First-principles data

Task: estimate the r²SCAN+rVV10 result for RbCeMnS3 (Cmcm).
Answer: effective mass of electrons 4.70 mₑ

Q: What does r²SCAN give for Mn2Pd4Pt3 (C2/m)?
A: The second-order elastic constant C44 is 88.2 GPa, the second-order elastic constant C55 is 57.6 GPa, the second-order elastic constant C66 is 99.2 GPa, the second-order elastic constant C15 is 25.2 GPa, the second-order elastic constant C25 is -3.4 GPa and the second-order elastic constant C35 is -29.7 GPa.